Crystal, Symmetry, System, Method, Result
NdLuO2Br2, No. 99, temperature: 300, Boltzmann equation in r²SCAN+rVV10, "mean lattice thermal conductivity at 300 K by the Boltzmann equation in r2SCAN 3.41 W/(m K); lattice thermal conductivity in its worst direction at 300 K by the Boltzmann equation in r2SCAN 0.55 W/(m K); ratio of the lattice thermal conductivity in r2SCAN with dispersion forces at 300 K in the best direction to that in the worst 8.9; mean width of the phonons, as a share of their frequency, in r2SCAN with dispersion forces at 300 K 2.2 %; share of the lattice thermal conductivity that is tunnelling between modes at 300 K by the Boltzmann equation in r2SCAN 4 %"
HfZrO4, No. 88, -, r²SCAN, net moment 0.00 μB/atom
CsBaIrH6, P63mc, -, r²SCAN, calculated band gap 3.54 eV
Sn3TeSe5, No. 157, -, r²SCAN+rVV10, energy of formation -0.38 eV/atom
CaPdN, No. 123, -, "r²SCAN+rVV10, from the Fermi surface", mean plasma frequency 4.84 eV
Mg2PtO4, No. 74, -, r²SCAN, density 6.60 g/cm³; energy above competing phases 11 meV/atom; cohesive energy 4.92 eV/atom
OsPS, P21/c, temperature: 300, r²SCAN, free path beyond which half of the heat is carried at 300 K by the Boltzmann equation in r2SCAN 223.3 nm
Y3CdO, No. 221, -, GGA-PBEsol, net moment 0.00 μB/atom